{"formula": "gaseous Sn(OH)(dmap)", "case": "name: (1-dimethylamino-2-propoxo)(hydroxo)tin", "xc": "G0W0@ωB97X-D3(BJ)//ωB97X-D3(BJ)", "remark": "not checked against measurements", "binding energy of occupied level 8, counted from the highest, with levels of like energy grouped [eV]": 13.5, "binding energy of occupied level 9, counted from the highest, with levels of like energy grouped [eV]": 13.5, "binding energy of occupied level 10, counted from the highest, with levels of like energy grouped [eV]": 13.8, "binding energy of occupied level 11, counted from the highest, with levels of like energy grouped [eV]": 14.3, "binding energy of occupied level 12, counted from the highest, with levels of like energy grouped [eV]": 14.6, "binding energy of occupied level 13, counted from the highest, with levels of like energy grouped [eV]": 15.4}